DFT results

a vacuum-separated HfO2 (111) slab containing 8 cation planes and constructed from the non-centrosymmetric orthorhombic structure (space group Pca2_1) (P ∥ c, F⁻(ads) on the P+ face and substitutional F_O on the P− face, 1 of each per 45 Å² cell) was studied in r2SCAN+rVV10 (remark: not checked against measurements), where its mean bond length in cation layer 1 (counted from the polarization's positive face) equals 2.112 Å, its mean bond length in cation layer 2 (counted from the polarization's positive face) equals 2.130 Å, its mean bond length in cation layer 3 (counted from the polarization's positive face) equals 2.132 Å, its mean bond length in cation layer 4 (counted from the polarization's positive face) equals 2.131 Å, its mean bond length in cation layer 5 (counted from the polarization's positive face) equals 2.131 Å and its mean bond length in cation layer 6 (counted from the polarization's positive face) equals 2.131 Å.
Within r2SCAN+rVV10, a vacuum-separated ZrO2 (111) slab containing 5 cation planes and constructed from the non-centrosymmetric orthorhombic structure (space group Pca2_1) (polar axis along c, 1×2 cell, OH⁻ added to the positive face and H⁺ to the negative face, 1 of each per 92 Å² cell) (remark: not checked against measurements) is found to have a mean bond length in cation layer 1 (counted from the polarization's positive face) of 2.138 Å, a mean bond length in cation layer 2 (counted from the polarization's positive face) of 2.144 Å, a mean bond length in cation layer 3 (counted from the polarization's positive face) of 2.146 Å, a mean bond length in cation layer 4 (counted from the polarization's positive face) of 2.145 Å and a mean bond length in cation layer 5 (counted from the polarization's positive face) of 2.125 Å.
a freestanding (11-20)-oriented film of wurtzite ZnO (P63mc, 10 cation layers thick) (HF uptake: 1 per 29 Å² per face) was studied in r2SCAN+rVV10 (remark: not checked against measurements), where its mean bond length in cation layer 1 (counted from the surface, mean of both faces) equals 1.924 Å, its mean bond length in cation layer 2 (counted from the surface, mean of both faces) equals 1.969 Å, its mean bond length in cation layer 3 (counted from the surface, mean of both faces) equals 1.970 Å, its mean bond length in cation layer 4 (counted from the surface, mean of both faces) equals 1.970 Å and its mean bond length in cation layer 5 (counted from the surface, mean of both faces) equals 1.969 Å.
Within r2SCAN+rVV10, a free-standing brookite TiO2(210) slab with 3 cation layers (Miller indices referred to a 9.2 × 5.4 × 5.1 Å cell, clean surface) (remark: not checked against measurements) is found to have a mean bond length in cation layer 1 (counted from the surface, mean of both faces) of 1.910 Å and a mean bond length in cation layer 2 (counted from the surface, mean of both faces) of 1.937 Å.
Within r2SCAN+rVV10, a free-standing (100) film of 2 cation layers cut from polar orthorhombic (Pca21) Hf0.5Zr0.5O2 (polar axis c, Hf and Zr in alternate planes, in-plane lattice relaxed, with areas as cut, bare, faces named by its polarization as cut) (remark: not checked against measurements; the film left that phase as it relaxed, and what it became depends on the search) is found to have a mean bond length in cation layer 1 (counted from the polarization's positive face) of 2.049 Å and a mean bond length in cation layer 2 (counted from the polarization's positive face) of 2.049 Å.
a freestanding (001)-oriented rutile GeO2 (P42/mnm) film 10 cation layers thick (bare surfaces) was studied in r2SCAN+rVV10 (remark: not checked against measurements), where its mean bond length in cation layer 1 (counted from the surface, mean of both faces) equals 1.791 Å, its mean bond length in cation layer 2 (counted from the surface, mean of both faces) equals 1.933 Å, its mean bond length in cation layer 3 (counted from the surface, mean of both faces) equals 1.887 Å, its mean bond length in cation layer 4 (counted from the surface, mean of both faces) equals 1.893 Å and its mean bond length in cation layer 5 (counted from the surface, mean of both faces) equals 1.886 Å.
a freestanding (0001)-oriented film of wurtzite GaN (P63mc, 7 cation layers thick) (bare surfaces) was studied in r2SCAN+rVV10 (remark: not checked against measurements), where its mean bond length in cation layer 1 (counted from the polarization's positive face) equals 1.939 Å, its mean bond length in cation layer 2 (counted from the polarization's positive face) equals 1.948 Å, its mean bond length in cation layer 3 (counted from the polarization's positive face) equals 1.943 Å, its mean bond length in cation layer 4 (counted from the polarization's positive face) equals 1.943 Å, its mean bond length in cation layer 5 (counted from the polarization's positive face) equals 1.942 Å and its mean bond length in cation layer 6 (counted from the polarization's positive face) equals 1.933 Å.
Within r2SCAN+rVV10, a free-standing (100) film of 6 cation layers cut from β (C2/m) Ga2O3 (indexed on a 12.2 × 3.0 × 5.8 Å cell, 2×1 cell, with 1 NH3 taken up on each face per 35 Å² cell) (remark: not checked against measurements) is found to have a mean bond length in cation layer 1 (counted from the surface, mean of both faces) of 1.936 Å, a mean bond length in cation layer 2 (counted from the surface, mean of both faces) of 1.929 Å and a mean bond length in cation layer 3 (counted from the surface, mean of both faces) of 1.930 Å.